Calculated properties

CoIr2Ga4 (R-3m) was studied in DFT-r2SCAN, where its ε2^inter(0.5 eV) equals 45, its ε2^inter(0.75 eV) equals 48, its ε2^inter(1 eV) equals 47, its ε2^inter(1.25 eV) equals 36, its ε2^inter(1.5 eV) equals 21 and its ε2^inter(2 eV) equals 14.